DFT-PBEsol predicts that NiZnO2 [Cm] has a density of 5.760 g/cm³, a mean distance to the nearest neighbour of 1.933 Å, a lattice constant a of 5.669 Å, a lattice constant b of 3.264 Å, a lattice constant c of 4.863 Å and a β of the conventional cell of 90.03 °.